{"compound": "NaCu3O4", "space_group": "Pm-3n", "method": "DFT (r2SCAN)", "remark": "the magnetic order is undecided", "net magnetic moment μ [μ_B/atom]": 0.0}
{"compound": "tantalum carbide (TaC)", "space_group": "P63/mmc", "method": "DFT (r2SCAN)", "compression modulus [GPa]": 331, "expt.": "TaC (rock salt, Fm-3m): bulk modulus 283 GPa (single crystal, from measured single-crystal elastic constants)"}
{"compound": "BiZnAlS4", "space_group": "P4/nnc", "method": "r²SCAN+rVV10", "formation energy [eV atom⁻¹]": -0.8}
{"compound": "potassium magnesium phosphate (KMgPO4)", "space_group": "P21", "method": "DFT (r2SCAN)", "compression modulus [GPa]": 42}
{"compound": "Ge9O3N10", "space_group": "P63/m", "method": "DFT (r2SCAN)", "formation energy [eV atom⁻¹]": -0.5}
{"compound": "beryllium silicon nitride (BeSiN2)", "space_group": "P-4m2", "system": "temperature: 300, mass of: Si, mass: 9.0", "method": "Boltzmann equation in the hybrid HSE06, with Si's mass set to 9", "average κ_L at room temperature (HSE06 BTE, one element's mass modified) [W/m·K]": 466.71, "largest eigenvalue of the κ_l tensor at room temperature (Peierls–Boltzmann equation, HSE06, mass of one species rescaled) [W/m·K]": 523.07, "lowest directional κ_L at room temperature from the HSE06 phonon Boltzmann transport equation with one element's mass modified [W/m·K]": 353.98, "ratio of maximum to minimum directional lattice thermal conductivity at room temperature from the Boltzmann transport equation with HSE06 and a modified atomic mass for one element": 1.48, "isotopically pure κ_lat at room temperature (orientational average, phonon BTE, HSE06, mass substitution on one element) [W/m·K]": 479.71, "HSE06-BTE average phonon linewidth normalized by frequency at room temperature with mass substitution on one element [%]": 0.11}
{"compound": "AuAlO2", "space_group": "R-3m", "system": "temperature: 300", "method": "DFT (r2SCAN)", "c-axis lattice thermal conductivity at room temperature from the Boltzmann transport equation with r2SCAN [W/m·K]": 35.21}
{"compound": "VWO4", "space_group": "Cmmm", "method": "r²SCAN+U", "mean atomic volume [Å3/atom]": 11}